Simulation summary

bare TiN(100), Ti atom (in C9H21O3Ti; bonded to 3 O, and to N of the surface) of the adsorbed product of the step Ti(OiPr)4 → Ti(OiPr)3* + OiPr*, coverage 0.86 per nm²; RPBE ΔSCF on r2SCAN+rVV10 geometries (remark: not checked against measurements; not fully relaxed in its magnetic state; the product may have lower forms; less sure for a transition metal in a compound); core-level Ti 2p3/2 binding-energy shift (relative to Ti bonded to 4 O in gaseous Ti(OiPr)4, after adding the adsorbate-free surface's work function) -4.59 eV